Simulation summary

Compound  Space group  Theory  Result
rhodium titanium sulfide (RhTi4S8)  C2/m  r2SCAN  magnetization M 0.04 Bohr magnetons per atom
SrRh2O4  Pmmn  r2SCAN  splitting of the top two valence bands 0.00 eV
CoPd5As  P4/mmm  r2SCAN  magnetization M 0.41 Bohr magnetons per atom
La-Rh-Zn compound LaRhZn  Pnma  r2SCAN  λ_dip (reflectance) 670 nm; dip reflectance 51 %
MnBa3Sb2O6  P-3m1  r2SCAN+U  magnetization M 0.00 Bohr magnetons per atom
La-Rh-Ag-Ga compound La2RhAgGa  P21/m  r2SCAN  ħω_p 2.86 eV; root-mean-square Fermi velocity 3.13 ×10⁵ m/s; ρ0λ product 20.9 ×10⁻¹⁶ Ω m²; minimum plasma frequency 2.45 eV; maximum plasma frequency 3.18 eV; ρλ along the most favorable axis 17.7 ×10⁻¹⁶ Ω m²
CaGaNpCl6  P-31c  HSE06  theoretical energy gap 3.85 eV
C6H7IO3  P21  r2SCAN+rVV10  44 component of the elastic stiffness tensor in Voigt notation 3.8 GPa; 55 component of the elastic stiffness tensor in Voigt notation 5.7 GPa; 66 component of the elastic stiffness tensor in Voigt notation 7.1 GPa; 15 component of the elastic stiffness tensor in Voigt notation 4.2 GPa; 25 component of the elastic stiffness tensor in Voigt notation 0.9 GPa; 35 component of the elastic stiffness tensor in Voigt notation -7.1 GPa
Zr2CrIr2CuAl2  P-4m2  r2SCAN  absorption cross section per unit volume of a small sphere in water from 400 to 700 nm 9.9 μm²/μm³; absorption cross section per unit volume of a small sphere in water from 700 to 1350 nm 3.6 μm²/μm³
Sr-Ca-Rh compound SrCa3Rh8  R3m  r2SCAN  N_4d(EF) of Sr in states/(eV·Sr atom) 0.14; N_3d(EF) of Ca in states/(eV·Ca atom) 0.10; N_4d(EF) of Rh in states/(eV·Rh atom) 1.03
yttrium cobalt palladium germanide (Y2CoPdGe4)  Amm2  r2SCAN  E_form -0.69 eV per atom
thallium molybdenum oxide (Tl6MoO12)  R-3  r2SCAN shifted to the HSE06 gap  refractive index extrapolated to infinite wavelength 2.56; electronic contribution to the dielectric constant 6.55; optical constant n at 589 nm 2.88; Δn (long-wavelength limit) 0.113; birefringence (λ = 589 nm) 0.089; direct-transition absorption onset at α = 1 × 10⁴ cm⁻¹ 1.92 eV
LaSc2Pd3  P4/mmm  r2SCAN  Sc–Pd nearest-neighbor distance 2.78 Å; La–Pd nearest-neighbor distance 3.24 Å
C16H10AgF6N4O2Sb  P-1  r2SCAN+rVV10 shifted to the HSE06 gap  direct-transition absorption onset at α = 1 × 10⁴ cm⁻¹ 3.95 eV; theoretical absorption edge offset above Eg 0.01 eV; direct-transition absorption onset at α = 10 × 10⁴ cm⁻¹ 4.22 eV; α at 589 nm (direct transitions only) 0.00 per μm; theoretical maximum power conversion efficiency of a 0.5 μm thick solar cell from direct absorption 0.0 %
Ni-Pt-Cu compound Ni3PtCu3  P63/m  r2SCAN  E_form -0.01 eV per atom
CaB2O4  Cc  r2SCAN  n-type DOS effective mass 6.4 m_e; effective DOS Nc (T = 300 K) 4.1e+20 cm⁻³; energy of the next conduction band above the lowest one 0.05 eV; valence-band hole effective mass 4.8 m_e; mdh* 5.0 m_e; effective valence band density of states (300 K) 2.8e+20 cm⁻³
La-Ga-Sn compound La2GaSn  Amm2  r2SCAN  La 5d PDOS per atom integrated over occupied states 2.1; barycentre of the filled part of the La 5d band referenced to the Fermi energy -1.53 eV; La 4f PDOS per atom integrated over occupied states 0.1; barycentre of the filled part of the La 4f band referenced to the Fermi energy -1.23 eV; Ga 4s PDOS per atom integrated over occupied states 1.2; barycentre of the filled part of the Ga 4s band referenced to the Fermi energy -5.87 eV
MnGaB  Cmmm  r2SCAN  Fermi-level density of states 0.27 per eV per atom
RuBaTeO6  P312  r2SCAN  magnetization M 0.00 Bohr magnetons per atom
C6H18N2O6S2Zn  C2/c  r2SCAN  non-SOC r2SCAN band gap 5.24 eV
Y-Mg-Cu compound Y5MgCu4  P4/mmm  r2SCAN  imaginary dielectric function ε2 (interband only) at 0.5 eV 69; imaginary dielectric function ε2 (interband only) at 0.75 eV 47; imaginary dielectric function ε2 (interband only) at 1 eV 26; imaginary dielectric function ε2 (interband only) at 1.25 eV 18; imaginary dielectric function ε2 (interband only) at 1.5 eV 14; imaginary dielectric function ε2 (interband only) at 2 eV 9.4
barium gold oxide (Ba2AuO4)  I4/mmm  r2SCAN  modulus of elasticity in shear 48.3 GPa; E-modulus 126 GPa; Poisson's coefficient ν 0.31; crystallographic density Dx 7.76 g/cm³; B 108 GPa; A^U 0.38
thallium copper cadmium chloride (Tl2CuCdCl6)  I4/m  r2SCAN+rVV10  effective mass of holes in the a–b plane 2.5 m_e; mh* (∥ c) 2.3 m_e
cesium sodium silver fluoride (Cs3NaAg2F9)  P-3m1  r2SCAN  E above hull 16 meV/atom; E_coh per atom 3.38 eV per atom; crystallographic density Dx 5.20 g/cm³